gaseous MgI2, name: magnesium diiodide by ωB97X-D3(BJ) → distance between the central Mg atom and a coordinating I atom 2.503 Å, angle subtended at Mg by two I atoms 180 degrees
gaseous MgI(NH2)⁺, doublet, cation of: amidoiodomagnesium by ωB97X-D3(BJ) → magnesium–iodine distance 2.446 Å, magnesium–nitrogen distance 2.101 Å, angle I-Mg-N 180 degrees
gaseous MgI⁻, singlet, anion of: magnesium monoiodide by ωB97X-D3(BJ) → magnesium–iodine distance 2.782 Å
gaseous MgI(OH)⁻, doublet, anion of: hydroxoiodomagnesium by ωB97X-D3(BJ) → magnesium–iodine distance 2.716 Å, magnesium–oxygen distance 1.871 Å, angle I-Mg-O 115 degrees